## Ir$_{4}$Ni$_{5}$Pt (space group Amm2)
GGA-PBEsol results
net spin moment: 0.04 μB per atom

## CsFe$_{2}$Sb$_{2}$ (space group I4/mmm)
r2SCAN+SOC results
net spin moment: 0.88 μB per atom